formula & space group & case & measured & functional & result \\
\hline
Ti2Mn2H & Imma, No. 74 & double counting: fixed, kelvin: 600 & - & PBEsol+DMFT at 600 K with a fixed double counting & DMFT magnetic-ion character of the band-edge states (lesser of the two edge values, 0 if there is no gap or a broad band defines it) 0.0 % \\
LiFePdF6 & P-421m & - & - & r2SCAN+U & ΔE_f -2.33 eV atom⁻¹ \\
ScMnCo4 & P-6m2, No. 187 & - & - & r²SCAN & D_calc 6.90 g/cm3; energy relative to competing phases 108 meV atom⁻¹; cohesive energy of the solid 4.49 eV atom⁻¹; DOS at the Fermi level 0.59 per eV per atom \\
τ-Ni20AlB14 & - & - & - & r²SCAN & average volume per atom 8.5 A^3/atom \\
CaPt & Pm-3m, No. 221 & - & - & GGA-PBE & G 20 GPa; Young's modulus E 54 GPa \\
YFe2Si2 & I4/mmm, No. 139 & treated as non-magnetic & - & r²SCAN & B_0 150 GPa \\
ZrTi2Cl6 & C2/m, No. 12 & - & - & r2SCAN linear response & spin-wave bandwidth (linear response) 227 meV \\
CsLi2F3 & Cmc2_1, No. 36 & - & - & r²SCAN & average volume per atom 14.3 A^3/atom \\
K2HgS2 & Pbcm, No. 57 & - & - & r2SCAN+rVV10 & ΔE_f -1.01 eV atom⁻¹ \\
Sr2IrSi5 & Amm2, No. 38 & - & - & r²SCAN & D_calc 5.29 g/cm3; energy relative to competing phases 10 meV atom⁻¹; cohesive energy of the solid 4.81 eV atom⁻¹; DOS at the Fermi level 0.33 per eV per atom \\
Ba3GeCl2 & Immm, No. 71 & treated as non-magnetic & - & HSEsol & D_calc 4.36 g/cm3 \\
Rb2Hg & Fm-3m, No. 225 & - & - & GGA-PBE & ΔE_f -0.14 eV atom⁻¹ \\
SrBiSe2F & P4/nmm, No. 129 & - & - & r2SCAN+rVV10 & ΔE_f -1.98 eV atom⁻¹ \\
Pt2MnAl & P4/mmm, No. 123 & - & - & r2SCAN with spin-orbit coupling in second variation & μ_orb of the most magnetic atom (r2SCAN) 0.013 Bohr magnetons \\
K2AgBSe4 & P-1, No. 2 & - & - & r2SCAN+rVV10 & D_calc 3.35 g/cm3; cohesive energy of the solid 3.41 eV atom⁻¹ \\
CsPbBr3 & P6_3mc, No. 186 & - & CsPbBr3 (orthorhombic, Pnma): density 4.86 g/cm³ & HSEsol & calculated direct gap E_g^dir 4.04 eV; D_calc 4.73 g/cm3; energy relative to competing phases 34 meV atom⁻¹ \\